Calculated properties

Formula & Symmetry & Method & Calculated band gap [eV] \\
\hline
Y$_4$Te$_3$Se$_2$S$_2$ & C2/m & r2SCAN+rVV10 & 1.62 \\